According to r2SCAN+rVV10, La-doped antipolar orthorhombic Pbca Hf0.5Zr0.5O2 with 6.25% La on the cation sites and 1.56% charge-compensating O vacancies on the O sites (ε_xx = ε_yy = +2% referred to the polar phase's (111) plane, this phase's own lowest-energy orientation, one SQS realization, Hf15Zr15La2O63) has a volume per cation site of 34.67 Å³ and a mean in-plane stress (positive if tensile) of 6.6 GPa.
At the r2SCAN+rVV10 level, polar orthorhombic (Pca21) ZrO2 with Y on 6.25% of the cation sites, compensating vacancies on 1.56% of the O sites and uncompensated vacancies on 3.12% of the O sites (stress-free, one quasi-random Zr30Y2O61 cell) shows a volume per cation site of 34.06 Å³ and a mean polar displacement of the anions from their fluorite sites of 0.267 Å.
At the r2SCAN+rVV10 level, Y-substituted m-phase Hf0.5Zr0.5O2 (P21/c) with an Y cation fraction of 6.25% and a compensating O-vacancy fraction of 1.56% (ε_xx = ε_yy = +3% referred to the polar phase's (001) plane, this phase's own lowest-energy orientation, one SQS realization, Hf15Zr15Y2O63) shows a volume per cation site of 35.65 Å³ and a mean in-plane stress (positive if tensile) of 3.8 GPa.
According to r2SCAN+rVV10, wurtzite Al0.75Sc0.25N with Ca on 12.5% of the cation sites and compensating vacancies on 4.17% of the N sites (stress-free, one quasi-random Al30Sc12Ca6N46 cell, lowest unconstrained path found for polarization reversal in 48 formula units) has a volume per cation site (at the transition state) of 23.61 Å³, a c/a ratio (at the transition state) of 1.440 and a calculated band gap (at the transition state) of 1.10 eV.
At the r2SCAN+rVV10 level, calcium- and hafnium-codoped wurtzite GaN, with 8.33% and 8.33% of cation sites occupied, respectively ((0001) film, ε_xx = ε_yy = 0%, single SQS cell (Ga40Ca4Hf4N48)) shows a volume per cation site of 24.07 Å³, a c/a ratio of 1.601, a mean internal parameter u of 0.3818 and a mean in-plane stress (positive if tensile) of 0.0 GPa.
According to r2SCAN+rVV10, zinc blende AlN co-doped with 16.7% Sr and 16.7% Zr on the cation sites (cell and ions relaxed to zero stress, single Al32Sr8Zr8N48 SQS cell) has a volume per cation site of 25.11 Å³.
At the r2SCAN+rVV10 level, layered hexagonal (held flat) GaN with Sc on 12.5% of the cation sites (stress-free, one quasi-random Ga42Sc6N48 cell) shows a volume per cation site of 22.61 Å³ and a c/a ratio of 1.378.
According to r2SCAN+rVV10, t-HfO2:Al (P42/nmc) with 12.5% Al on the cation sublattice and 3.12% charge-compensating V_O on the O sublattice (ε_xx = ε_yy = 0% referred to the polar phase's (001) plane, this phase's own lowest-energy orientation, one SQS realization, Hf28Al4O62) (remark: the tetragonal cell is distorted, and is tetragonal only on average) has a volume per cation site of 32.74 Å³ and a mean in-plane stress (positive if tensile) of -1.5 GPa.
At the r2SCAN+rVV10 level, polar orthorhombic (Pca21) Hf0.5Zr0.5O2 with Co on 3.12% of the cation sites and compensating vacancies on 1.56% of the O sites (stress-free, one quasi-random Zr16Hf15CoO63 cell, uniform polarization reversal with oxygen crossing the cation planes, through Pbcm) shows a volume per cation site (at the transition state) of 32.74 Å³ and a calculated band gap (at the transition state) of 2.02 eV.
At the r2SCAN+rVV10 level, GaN, layered hexagonal, buckling suppressed by constraint, Lu dopant on 16.7% of cation sites (+3% biaxial strain relative to the wurtzite phase's (0001) plane, one Ga40Lu8N48 SQS cell) shows a volume per cation site of 23.36 Å³, a c/a ratio of 1.418 and a mean in-plane stress (positive if tensile) of -4.7 GPa.
At the r2SCAN+rVV10 level, zinc blende GaN co-doped with 8.33% Mg and 8.33% Ti on the cation sites (cell and ions relaxed to zero stress, single Ga40Mg4Ti4N48 SQS cell) shows a volume per cation site of 22.99 Å³.
At the r2SCAN+rVV10 level, w-GaN:Gd with Gd at 8.33% of cation sites ((0001)-oriented film at -3% biaxial strain, single Ga44Gd4N48 special quasirandom structure, lowest unconstrained polarization-switching path found for 48 formula units) (remark: 4f levels left out) shows a volume per cation site (at the transition state) of 23.28 Å³, a c/a ratio (at the transition state) of 1.740 and a calculated band gap (at the transition state) of 2.34 eV.